Simulation summary

wurtzite InN (P63mc), Zn on In's site, charge -1 by r²SCAN -> radial distance R of the 4 nearest N atoms from Zn 2.08 Å, Zn–N bond-stretching force constant (4 nearest N neighbours) 3.2 eV/Å²
c-BN, interstitial zinc atom (Znᵢ), charge +2 by HSE (remark: from a small supercell, whose images affect the defect strongly) -> radial distance R of the 2 nearest N atoms from Zn 1.74 Å, Zn–N bond-stretching force constant (2 nearest N neighbours) 28.5 eV/Å², Zn–N distance (3rd to 4th nearest N atoms) 1.91 Å, Zn–N bond-stretching force constant k (3rd–4th closest N atoms) 11.6 eV/Å², shortest Zn–B interatomic distance 2.01 Å, radial force constant of the shortest Zn–B pair 10.4 eV/Å²
GaN, zinc replacing gallium (Zn_Ga), charge -1 by HSE -> radial distance R of the 3 nearest N atoms from Zn 2.02 Å, Zn–N bond-stretching force constant (3 nearest N neighbours) 5.4 eV/Å², Zn–N distance (4th nearest N atom) 2.03 Å, spring constant along the line from zinc to the 4th closest nitrogen atom 4.9 eV/Å²
wurtzite AlN (P63mc), interstitial Zn, neutral by HSE -> shortest Zn–N interatomic distance 1.92 Å, radial force constant of the shortest Zn–N pair 11.0 eV/Å², shortest Zn–Al interatomic distance 2.23 Å, radial force constant of the shortest Zn–Al pair 11.9 eV/Å², d(Zn–N) for the 2nd–3rd nearest N atoms 2.26 Å, radial force constant kr between Zn and each of the 2nd to 3rd closest neighbouring N atoms 1.2 eV/Å²